Computed values

Within rev-vdW-DF2, the band of the bend of OH bonded to Si (the higher in wavenumber of 2 such; one mode per cell) at the reacting site after the step O-H* + SiMe3Cl → O-SiMe3* + HCl on amorphous SiO2 with 4.1 OH per nm² (1.5 nm² cell) (remark: such values missed their lab check in r2SCAN+rVV10; one small patch, and a learned potential made the glass; the product may have lower forms) is found to have a band position (harmonic approximation) of 1150 cm-1.